Calculations on trigonal RbKGeF6 (#149) with PBEsol yield a ΔE_f of -2.76 eV/atom.
Calculations on monoclinic Au2GaS3 (#9) with HSE06 (remark: doubtful: it includes the strain energy of another functional's geometry) yield a ΔE_f of -0.18 eV/atom.
Calculations on monoclinic MoMnSe4 (#12) with MACE-MPA-0 (machine-learned potential) (remark: doubtful: it includes the strain energy of another functional's geometry) yield a ΔE_f of -0.41 eV/atom.
With SCAN, we obtain for cubic CsCoBr3 (#221) (remark: not the ground state; doubtful: it includes the strain energy of another functional's geometry) a ΔE_f of -1.21 eV/atom.
With PBEsol, we obtain for Ru5Ge2Si3 (P2/m) a ΔE_f of -0.54 eV/atom.
With MACE-MPA-0 (machine-learned potential), we obtain for monoclinic ReMoPSb3 (#8) a ΔE_f of 0.04 eV/atom.
With MACE-MPA-0 (machine-learned potential), we obtain for Bi12ZrO20 (I23) a ΔE_f of -1.55 eV/atom.
With PBEsol, we obtain for rhombohedral TaWSi2 (#166) a ΔE_f of 0.24 eV/atom.
With LDA, we obtain for orthorhombic PtNi7B4 (#35) (remark: doubtful: it includes the strain energy of another functional's geometry) a ΔE_f of -0.34 eV/atom.
Calculations on hexagonal Pd3InSn2 (#187) with PBEsol yield a ΔE_f of -0.47 eV/atom.
With PBEsol, we obtain for rhombohedral SrCaNI (#166) a ΔE_f of -1.29 eV/atom.
With PBEsol, we obtain for monoclinic Mn3CoPt4 (#12) (remark: not the ground state) a ΔE_f of -0.22 eV/atom.
With MACE-MPA-0 (machine-learned potential), we obtain for PtCu2Al (P4/mmm) a ΔE_f of -0.49 eV/atom.
Calculations on rhombohedral LaCuAl4Ge2 (#166) with BEEF-vdW yield a ΔE_f of -0.34 eV/atom.
Calculations on monoclinic HfWV2C4 (#12) with BEEF-vdW yield a ΔE_f of -0.42 eV/atom.
With LDA, we obtain for triclinic PtMoO4 (#2) (remark: doubtful: it includes the strain energy of another functional's geometry) a ΔE_f of -1.59 eV/atom.
Calculations on hexagonal MgAl2B6 (#191) with r2SCAN yield a ΔE_f of -0.13 eV/atom.
Calculations on tetragonal Ag4TeSe5 (#87) with BEEF-vdW yield a ΔE_f of -0.03 eV/atom.
With r2SCAN, we obtain for monoclinic Al2Si2S5O (#8) a ΔE_f of -1.18 eV/atom.
With MACE-MPA-0 (machine-learned potential), we obtain for cubic LaNbCo4 (#216) a ΔE_f of 0.10 eV/atom.
With PBEsol, we obtain for Ti4TaAl5 (P4/mmm) a ΔE_f of -0.37 eV/atom.
Calculations on Sc4Li3Zn (P4/mmm) with MACE-MPA-0 (machine-learned potential) yield a ΔE_f of 0.06 eV/atom.
Calculations on VCrPt6 (P4/mmm) with WC (remark: doubtful: it includes the strain energy of another functional's geometry) yield a ΔE_f of -0.38 eV/atom.
With SCAN, we obtain for ZrTa2Fe3 (P4/mmm) (remark: doubtful: it includes the strain energy of another functional's geometry) a ΔE_f of -0.15 eV/atom.